C$_4$Ti$_3$V (R$\bar{3}$m) | DFT-r2SCAN | atomic volume: 9.8 A^3/atom